DFT results

Formula & Space group & Functional & R2SCAN gap without the coupling [eV] \\
\hline
orthorhombic SnTlPS$_{4}$ & Pna2$_{1}$, #33 & r2SCAN & 1.80 \\